Computed values

Sr₃RuCu₂ [P6₃/mcm, #193]; r²SCAN; formation energy from the elements: 0.1 eV atom⁻¹
Ga₂SiTe₅ [P2₁, #4]; r²SCAN+rVV10; formation energy from the elements: -0.2 eV atom⁻¹
HgZnF₄ [C2/c, #15]; GW (G0W0 from HSE06); calculated bandgap: 5.7 eV
AuScO [R-3m, #166]; r²SCAN; total magnetic moment per atom: 0.0 μ_B/atom
aluminum titanate [Pnna, #52]; r²SCAN; mean atomic volume: 9 A^3/atom
Ag₃NiPd₆Se₈ [P1, #1]; r²SCAN; mean atomic volume: 19 A^3/atom
CaBi₂SnO₈ [C2/m, #12]; r²SCAN; mean atomic volume: 14 A^3/atom
Fe₁₇Ti₇O₃₂ [P1, #1]; r²SCAN+U; formation energy from the elements: -2.2 eV atom⁻¹
chromium trihydride [R-3c, #167]; a study of an altermagnet's splitting in HSE06 (with r²SCAN+rVV10's k-mesh correction); average altermagnetic splitting ⟨ΔE⟩ from HSE06: 0.000 eV
Ni₄RhTaO₈ [Immm, #71]; r²SCAN+U; G-modulus: 66 GPa; Young's modulus E: 170 GPa
CrZn₃P₄ [P2₁/c, #14]; r²SCAN+rVV10 (remark: the magnetic order is undecided); maximum on-site magnetic moment: 2.59 μ_B; saturation magnetisation μ_0M_s: 0.25 T; modulus of the electron spin polarization P(E_F): 16 %; energy by which FM order is favored over the best competing order: -1 meV per magnetic atom
Mg3NiSb [P4/nmm]; r²SCAN+rVV10; D_calc: 3.99 g/cm^3; decomposition energy (negative if stable): 121 meV per atom; atomization energy per atom: 2.81 eV atom⁻¹; electronic density of states at the Fermi level N(E_F): 0.30 per eV per atom
LiCrTaS₃ [Cm, #8]; r²SCAN+rVV10; formation energy from the elements: -1.2 eV atom⁻¹
Cr₂NbN₂ [C2/m, #12]; r²SCAN+rVV10; maximum on-site magnetic moment: 2.00 μ_B; saturation magnetisation μ_0M_s: 0.00 T; modulus of the electron spin polarization P(E_F): 0.00 %; energy by which FM order is favored over the best competing order: -140.2 meV per magnetic atom
Mg₂Nb₃W₅ [P4/nmm, #129]; r²SCAN; formation energy from the elements: 0.0 eV atom⁻¹
Ge₂ClF₃ [P2₁3, #198]; r²SCAN; D_calc: 3.67 g/cm^3; decomposition energy (negative if stable): 36 meV per atom; atomization energy per atom: 3.78 eV atom⁻¹